Compound; Space group; Case; Functional; Remark; Result
H2 adsorbed on the clean m-HfO2(001) surface; -; coverage 0.95 per nm², intact; RPBE-D3//r²SCAN+rVV10; the surface is metastable, as it has a lower form; E_slab+ads − E_slab − E_ads,free -0.15 eV
cubic Y2O3; Ia-3; antimony incorporated on the yttrium sublattice (Sb_Y), charge +1, spin 1/2, on the Y site with 6 O at a mean 2.28 Å, about C3 symmetry, nucleus: Sb with 6 O at 2.12 to 2.22 Å, part of the defect and with the most spin; PBEsol on HSE06 geometries; "this charge is never the stable one; the isotropic part lacks core polarization; in a test radical the isotropic part was over 25% off the all-electron value"; "isotropic ¹²¹Sb hyperfine coupling constant 13348 MHz; anisotropic ¹²¹Sb hyperfine constant b (A∥ = a + 2b) 14.5 MHz"
the aqueous cleavage of the Si-Si bond of SiH(SiH3)2-SiH3 (a cluster model of silicon) by F⁻; -; 6 further explicit waters, etchant at 1 mol/L, direct path with no adduct; LC-ωPBE-D3(BJ)/SMD//B3LYP-D4; "this method missed its lab check; no saddle was found, so a constrained structure stands in for it"; free energy of TS1 (forming Si-F, breaking Si-Si) relative to isolated reactants at 25 °C 133.3 kJ mol⁻¹
antimonselite (Sb2Se3); -; magnesium incorporated on the antimony sublattice (Mg_Sb), on the 4c site with 6 Se neighbours at a mean 2.95 Å; r²SCAN+rVV10; -; "Q_Bader(Mg), q = +1 1.66 e; Q_Bader(Mg), q = -1 1.66 e"
the reaction HfNCl3* → HfCl3* + N* on Hf/N-terminated HfN(100); -; -; harmonic transition-state theory on rev-vdW-DF2; "this method missed its lab check on barriers; the saddle has no imaginary mode on a rigid slab; the barrier may be too low, as DFT didn't follow the whole path"; "log10 k_f(200 °C) in s⁻¹ -25.5; log10 k_f(300 °C) in s⁻¹ -18.8; log10 k_f(400 °C) in s⁻¹ -14.2; log10(k_rev/s⁻¹) at 300 °C, per site at unit coverages 6.0"
BN; F-43m; carbon incorporated on the nitrogen sublattice neighboring magnesium incorporated on the boron sublattice (C_N–Mg_B), charge 0, C3v symmetry; PBEsol at r²SCAN's lattice; -; average distance between the defect C atom and 3 neighboring B atoms 1.547 angstrom
O vacancy with added F near the amorphous Al2O3/amorphous SiO2 interface; -; 2.6 Å into the amorphous Al2O3 from interface 1; r²SCAN; "one site in one model; not checked against measurements"; binding energy (positive if bound) relative to interstitial F 5.1 Å into the amorphous Al2O3, Fermi level at mid-gap of amorphous Al2O3 2.12 eV
1L MoS2 covered by amorphous Al2O3; -; "S atom (bonded to 3 Mo at 2.39 Å; 3.1 Å from the defect's centre; 1.5 Å into the monolayer MoS2 from the interface) at an O dangling bond (backed by two Al) (charge -1; 1.1 Å into the amorphous Al2O3 from the interface) in a stack"; PBEsol ΔSCF on HSE06+D3(BJ) geometries; "atoms' shifts narrowly missed their lab check; one small model of the interface; includes a wider rearrangement of the stack"; "S 2p XPS shift relative to the mean line of pristine monolayer MoS2 -0.27 eV; initial-state part of the S 2p shift (relative to the mean line inside the monolayer MoS2 without the defect) -0.30 eV; final-state (screening) part of the S 2p shift (relative to the mean line inside the monolayer MoS2 without the defect) 0.03 eV"
aqueous conversion of [Ce(C6H15NO3)(H2O)5]³⁺ (capped square antiprismatic, doublet, ligand bound by 3 alcohol OH and 1 amine N, protonated at coordinated alcohol O ×3) to [Ce(C6H15NO3)(H2O)4]³⁺ (dodecahedral, doublet, ligand bound by 3 alcohol OH and 1 amine N, protonated at coordinated alcohol O ×3); -; "balanced by liquid water; ligand, in any protonation state: triethanolamine"; LC-ωPBE-D3(BJ)/SMD//B3LYP-D4 with no outer waters; not checked against measurements; change in standard Gibbs free energy at 25 °C -6.1 kJ mol⁻¹
fluorinated bixbyite In2O3(111), with 10.1 F per nm²; -; recoil ejection of O from the surface, kick along the outward normal to the O atom, which has 4 O-In bonds to the surface and lies 2.36 Å below the highest atom, 1.78 nm² cell at 0 K; r²SCAN+rVV10 on r²SCAN geometries; not checked against measurements; energy required to fully detach neutral O without re-optimisation of any atomic positions 6.97 eV
wurtzite AlN co-doped with Zn (16.7% of cation sites) and Si (16.7% of cation sites); -; (0001) film at 0% biaxial strain, one quasi-random Al32Zn8Si8N48 cell, uniform polarization reversal through the layered hexagonal structure; r²SCAN+rVV10; -; "mean anion displacement relative to the cations 1.207 angstrom; path-averaged dynamical charge of the anion -2.97 e"
amorphous Si2N2O terminated with 1.7 NH2, 3.4 OH and 3.4 NH groups per nm²; -; "etch step (*O)SiF3 + HCl(g) → *OH + SiClF3(g) (HCl breaking the last Si-O back bond; once the site has reacted with 2 HF; the site also has a dative bond to *NH2), at the Si that starts bonded to F at 1.64, F at 1.64, F at 1.67, N at 1.75 and O at 1.77 Å, whose 1.77 Å bond breaks, 1.18 nm² cell"; r²SCAN+rVV10; "this method missed its lab check on barriers; a higher saddle may lie on the way; a proton is already shared or passed in the adsorbed state; its edge-sharing tetrahedra may be unusually reactive; one patch of a glass that a learned potential made; one site of one small amorphous model; other bonds change too; the reference surface relaxed to a lower form; the surface is metastable, as it has a lower form"; activation energy E_a with respect to the adsorbed reactant state 2.94 eV
polar o-ZrO2 with 6.25% of the cations replaced by La and 1.56% of the O sites left vacant as compensation; -; clamped to the polar phase's (001) plane at -2% biaxial strain, in its own lowest orientation, one quasi-random Zr30La2O63 cell; LDA; not checked against measurements; "shortest edge length of the pseudo-cubic unit cell 4.941 angstrom; median of the three pseudocubic lattice parameters 5.134 angstrom; longest pseudocubic lattice constant 5.263 angstrom"
zinc-blende CdTe; F-43m; chlorine incorporated on the tellurium sublattice neighboring the hydrogen interstitial (Cl_Te–H_i), charge 0, Cs symmetry, local vibrational mode: the 4th highest of 4; r²SCAN; -; "KE(defect Cl)/KE(mode) 0.86; mode KE fraction on one Cd at 2.63 Å from defect Cl (higher of 2 values) 0.04; squared amplitude of the normalised mass-weighted eigenvector on a Cd atom 2.63 Å from the defect Cl, smaller of 2 such values 0.04; displacement angle θ relative to ⟨110⟩ (defect Cl) 0 °"
cristobalite-like GeSe2; I-42d; iridium incorporated on the germanium sublattice (Ir_Ge); DD-RSH-CAM; -; "E_ZPL (electron capture, initial charge 0) 1.53 eV; structural relaxation energy after a defect of charge 0 captures an electron 0.33 eV; mean phonon energy ħω for electron capture at q = 0 20 meV; lower-bound Huang-Rhys factor for capture of an electron by the defect with charge 0 16.2; classical barrier for nonradiative electron capture in the 0 charge state 1.10 eV; E_em (radiative e⁻ capture, initial charge 0) 1.20 eV"
Ni(111) with an adatom; -; reaction Ni(HCOO)* + HCOOH(g) → Ni(HCOO)2* + 0.5 H2(g) at the added Ni atom (originally bonded to 3 Ni), 1.30 nm² cell; r²SCAN+rVV10; "not checked against measurements; a state may be metastable"; ΔE_uptake of the ligand -1.35 eV